Computed values

hydroxylated (0001) surface of α-Al₂O₃ with a bridging OH density of 15.3 nm⁻², reaction O-AlMe(OiPr)* → O-AlHMe* + Me2C=O (β-hydride elimination; following O-H* + AlMe2(OiPr) → O-AlMe(OiPr)* + CH4; the grafted Al is bonded to one O and one OH of the surface), 1.37 nm² simulation cell by r2SCAN+rVV10 -> d_Al-H (new bond, final state) 1.64 Å
α-cristobalite SiO₂(101) surface with a single-silanol density of 4.9 nm⁻², reaction O-AlMe(OiPr)* → O-AlHMe* + Me2C=O (β-hydride elimination; following O-H* + AlMe2(OiPr) → O-AlMe(OiPr)* + CH4; the grafted Al is bonded to one O and one OH of the surface), 1.63 nm² simulation cell by r2SCAN+rVV10 -> d_Al-H (new bond, final state) 1.61 Å